Simulation summary

Q: What does r2SCAN meta-GGA give for the (110) face of cubic LaYAgCu intermetallic (F-43m) (12.7 Å film)?
A: The work function is 3.0 eV.